crystal & space group & functional & result \\
\hline
Tl5USe4 & C2/m, no. 12 & r2SCAN+rVV10 & states at Fermi level with spin-orbit coupling 0.37 per eV per atom \\
AgFe2F8 & C2/m, no. 12 & r2SCAN+U & mean electron mass 5.60 m_e \\